c-Ge (Fd-3m) containing 1.4×10²¹ As atoms per cm³ on lattice sites (3.12 at.%), regularly spaced neutral dopants, constrained to the pristine r2SCAN cell, no SO coupling, CBM assigned to the L point | TASK on r2SCAN geometries (remark: the same calculation in HSE06 missed its lab check; the sampled k-points may miss some valleys) | optical effective mass of the conduction electrons: 0.197 m₀ | plasma energy Ep without background dielectric screening: 3.09 eV